{"formula": "titanium disilicide", "sg": "Fddd", "case": "Mg solute, Δμ_i ≤ 0 and vacancy E_f ≥ 0 as the only bounds on the rich limits, no limits from other compounds", "xc": "DFT (r2SCAN)", "remark": "this method missed its lab check", "Ti-rich equilibrium activation enthalpy of diffusion via V_Si, with its most stable site as the zero of energy [eV]": 2.33, "Si-rich equilibrium activation enthalpy of diffusion via V_Si, with its most stable site as the zero of energy [eV]": 3.21}
{"formula": "tungsten disilicide", "sg": "I4/mmm", "case": "Mg solute, Δμ_i ≤ 0 and vacancy E_f ≥ 0 as the only bounds on the rich limits, no limits from other compounds", "xc": "RPBE on r²SCAN geometries", "remark": "the same calculation in r2SCAN missed its lab check; may not be converged with the cell's size; this route is in doubt", "W-rich equilibrium activation enthalpy of diffusion via V_Si, with its most stable site as the zero of energy [eV]": 2.18, "Si-rich equilibrium activation enthalpy of diffusion via V_Si, with its most stable site as the zero of energy [eV]": 2.63}